HSE06 hybrid DFT gives interstitial O near the a-Al2O3/a-In3GaZn2O8 interface (3.6 Å into the amorphous Al2O3 from interface 1, bonded to 1 Al + 1 In + 1 O at charge +1, bonded to 3 Al at charge -2) (remark: one site in one model; the glass itself may hold the carrier; its depth differs with its charge; this method missed its lab check; includes rebonding) a vertical level above valence band of amorphous In3GaZn2O8 (charge +1 to 0) of 2.59 eV, a relaxation energy after the vertical transition (charge +1 to 0) of 1.77 eV and a mass-weighted displacement ΔQ between the charge states (+1/0) of 9.5 amu^½ Å.